Computed values

## CuAlC2O6 in #148
PBE results
average electron effective mass: 1.39 mₑ

## AlB3N2As2 in #25
optB88-vdW results
average electron effective mass: 0.53 mₑ

## InGa2N3 in #119
PBEsol results
average electron effective mass: 0.08 mₑ

## ordered Hf0.5Zr0.25Ti0.25O2 in #21
LAK results
average electron effective mass: 1.01 mₑ

## CsBaI3 in #221
AM05 results
average electron effective mass: 0.32 mₑ

## BiSbSe3 in #26
PBE results
remark: doubtful
average electron effective mass: 0.25 mₑ

## SnPO3 in #12
optB88-vdW results
average electron effective mass: 0.53 mₑ

## InS (indium monosulfide), two-dimensional crystal, uniaxial strain εyy = +1.5%, y in-plane and ⊥ shortest lattice vector
TPSS results
average electron effective mass: 0.25 mₑ

## Mg2CdCaTe4 in #8
SCAN results
average electron effective mass: 0.21 mₑ

## GeBr4 (germanium tetrabromide) in #215, (001) in-plane biaxial strain of +4.5%, no out-of-plane cell relaxation
r²SCAN+D3(BJ) results
remark: doubtful
average electron effective mass: 0.67 mₑ

## InAl3O6 in Cm
PBEsol results
average electron effective mass: 0.32 mₑ

## ceria (cerium dioxide), biaxial ε∥ = +2%, (111) plane
PBEsol results
remark: doubtful
average electron effective mass: 3.40 mₑ

## Ba2OTe in #156
PBEsol+D3 results
average electron effective mass: 0.33 mₑ

## Ba2TiSnO6 in #123
r²SCAN results
average electron effective mass: 0.39 mₑ

## TiO2 (titanium dioxide) in #225, at the lattice parameters of ZrO2
r²SCAN results
average electron effective mass: 1.08 mₑ
experiment: unstrained TiO2 (anatase, I41/amd): electron mass = 1 m_e (single crystal)

## SnWO5 in #6, biaxial ε∥ = +1.6%, (001) plane
r²SCAN results
remark: doubtful
average electron effective mass: 0.68 mₑ

## Li2SbPO6 in #148
r²SCAN+rVV10 results
average electron effective mass: 0.61 mₑ

## CaMn2O4 in #15
revTPSS results
average electron effective mass: 1.26 mₑ

## ZnTe (zinc telluride) in #216
r²SCAN results
average electron effective mass: 0.11 mₑ
experiment: electron mass = 0.12 m_e (average weighted mass)

## AgNO3 in R-3c
PBE results
remark: doubtful
average electron effective mass: 3.23 mₑ

## Cs2CdSeSO6 in #160, P = 4.5 GPa
r²SCAN results
average electron effective mass: 0.71 mₑ

## Sr2ZrTiO6 in I4/m, -2.25% uniaxial strain along [110]
rev-vdW-DF2 results
average electron effective mass: 0.78 mₑ

## NaLi2F3 in #10, biaxial ε∥ = -1%, (010) plane
PBEsol results
average electron effective mass: 0.72 mₑ

## CePdSn in #216
r²SCAN results
remark: doubtful: the gap is so narrow that the bands may be inverted
average electron effective mass: 6.75 mₑ

## Li5AuCl6 in #12
revPBE+D3 results
average electron effective mass: 0.93 mₑ

## RbAgS in #139
PBE results
average electron effective mass: 0.48 mₑ

## LaCo3B4O12 in #155
LDA+U results
average electron effective mass: 2.34 mₑ

## ordered ZnTe0.25S0.25Se0.5 in #156
r²SCAN results
average electron effective mass: 0.15 mₑ

## Cd4S2SeTe in Cm
LDA results
remark: doubtful: the gap is so narrow that the bands may be inverted
average electron effective mass: 0.05 mₑ

## CdZn2In2O6 in #160
rSCAN results
average electron effective mass: 0.17 mₑ

## In5Cl9 in #167, P = 3 GPa
revTPSS results
average electron effective mass: 0.53 mₑ

## MgGeTi2O6 in #146, biaxial ε∥ = +3%, (11-20) plane
PBEsol results
remark: doubtful
average electron effective mass: 1.79 mₑ